* CoCl3 (space group #148), ultrathin sheet, layer count 1: PBEsol+DMFT largest lasting moment of a d shell in the paramagnet 0.814 μB, largest instantaneous moment of a d shell 1.364 μB
* Al4InCuO8 (space group #216), neutral F interstitial, supercell of 28 atoms: PBEsol+DMFT largest lasting moment of a d shell in the paramagnet 0.949 μB, largest instantaneous moment of a d shell 0.983 μB
* Mn6Ta5Hf (space group #65): PBEsol+DMFT largest lasting moment of a d shell in the paramagnet 0.172 μB, largest instantaneous moment of a d shell 1.760 μB, mass enhancement of the quasiparticles 1.238
* Cr2YO6 (space group #162): PBEsol+DMFT largest lasting moment of a d shell in the paramagnet 1.346 μB, largest instantaneous moment of a d shell 2.057 μB, mass enhancement of the quasiparticles 2.720
* CoFeMn2N4 (space group #82), Cd atom occupying a Co lattice site, sublattice concentration 1/4: PBEsol+DMFT largest lasting moment of a d shell in the paramagnet 0.858 μB, largest instantaneous moment of a d shell 2.127 μB
* MnTiZr2S6 (space group #146), Co atom occupying a Mn lattice site, sublattice concentration 1/4: PBEsol+DMFT largest lasting moment of a d shell in the paramagnet 4.043 μB, largest instantaneous moment of a d shell 4.139 μB
* Mn2YSi2 (space group #139), Fe atom occupying a Mn lattice site, sublattice concentration 1/10: PBEsol+DMFT largest lasting moment of a d shell in the paramagnet 1.916 μB, largest instantaneous moment of a d shell 2.579 μB
* CoPdNi2 (space group P3m1), (11-20) surface, 3.9 Å film: PBEsol+DMFT largest lasting moment of a d shell in the paramagnet 1.792 μB, largest instantaneous moment of a d shell 1.949 μB
* Fe3Al (space group P63/mmc): PBEsol+DMFT largest lasting moment of a d shell in the paramagnet 1.551 μB, largest instantaneous moment of a d shell 2.229 μB, mass enhancement of the quasiparticles 3.876
* Ir2FeMg (space group #225), neutral antisite Ir on the Mg sublattice, supercell of 32 atoms: PBEsol+DMFT largest lasting moment of a d shell in the paramagnet 2.853 μB, largest instantaneous moment of a d shell 3.017 μB
* GaCr3N (space group #166): PBEsol+DMFT largest lasting moment of a d shell in the paramagnet 0.736 μB, largest instantaneous moment of a d shell 2.146 μB
* CuCo2Ti (space group #123), neutral antisite Co on the Ti sublattice, supercell of 32 atoms: PBEsol+DMFT largest lasting moment of a d shell in the paramagnet 1.494 μB, largest instantaneous moment of a d shell 1.831 μB
* Al4CuNiCo2 (space group #25): PBEsol+DMFT largest lasting moment of a d shell in the paramagnet 0.166 μB, largest instantaneous moment of a d shell 1.327 μB
* Ni2Fe (space group #189), neutral Fe monovacancy (site 1 of 2), supercell of 27 atoms: PBEsol+DMFT largest lasting moment of a d shell in the paramagnet 2.567 μB, largest instantaneous moment of a d shell 2.779 μB
* Rh3MnSc2(0 1 0) surface (space group #65), 13.1-Å-thick slab: PBEsol+DMFT largest lasting moment of a d shell in the paramagnet 3.859 μB, largest instantaneous moment of a d shell 3.976 μB
* Cu3FeS4 (space group I-42m), Ga substituting for Fe, 1 in 4: PBEsol+DMFT largest lasting moment of a d shell in the paramagnet 2.448 μB, largest instantaneous moment of a d shell 2.829 μB